Simulation summary

Crystal, Space group, System, Theory, Remark, Result
Al6 Fe5 Ni1, "Cmmm, #65", -, PET-OMat-S (machine-learned potential), -, bulk modulus 166 GPa
Al1 Lu2 Nb1 O7, "Cm, #8", "neutral oxygen vacancy defect (site 4 of 5), 33 atoms/cell", HSE, -, theoretical widest gap near the Fermi level 2.814 eV; theoretical gap between filled and empty levels 2.814 eV
Au7 Pd1, "Fm3̄m, #225", "substitutional cadmium on the palladium site, on 1 of 4 sublattice sites", GGA-PBEsol, -, substitution energy -0.05 eV
KFeMo2O8, P-3, -, GGA-PBEsol, -, largest spin moment on one atom 3.883 μB
In1 Sb1 Te4, "C2/m, #12", "(0 1 0)-oriented surface, film 4.3 angstroms in thickness", HSE, doubtful: this k-mesh is coarse for a metal, ionization energy 4.49 eV
Nb1 Pt2, "Immm, #71", "(1 1 0)-oriented surface, film 6.8 angstroms in thickness", HSE, doubtful: it includes the strain energy of another functional's geometry, surface energy 1.95 J/m²
Ti2Al, I4/mmm, "Pb substituting for Al, 1 in 9", r2SCAN+SOC, -, density of states within about 0.4 eV of the Fermi level 0.867 states/eV per atom
In1 S1 Se1, "P2₁/c, #14", "substitutional cadmium on the indium site, on 1 of 8 sublattice sites", optB88-vdW, doubtful: it includes the strain energy of another functional's geometry, substitution energy 0.82 eV
Rb1 Se1, "P31m, #157", "substitutional cesium on the rubidium site (site 1 of 2), on 1 of 18 sublattice sites", r²SCAN, -, lattice constant a 9.388 Å; lattice constant c 6.248 Å; mean distance from the doped site to its 6 nearest neighbours 3.559 Å; change in volume per atom 0.849 %
Br3 Cd1 H3 Se1, "P1, #1", -, GW (G0W0@r2SCAN), -, theoretical band gap 4.53 eV
La3NTe3, C2/m, "P substituting for Te (next to 5 La and 1 Te), 5.56% P", r2SCAN+D3(BJ)-ATM, -, net spin moment of the cell 1 μB; largest spin moment on one atom 0.374 μB
MgZn3Si2O8, C2, "neutral Mg-on-Zn antisite (site 1 of 2), 28-atom cell", mTASK, -, theoretical widest gap near the Fermi level 5.562 eV; theoretical gap between filled and empty levels 5.562 eV